[DD-r2SCANH with spin-orbit coupling] ferroelectric CDP: calculated band gap = 9.8 eV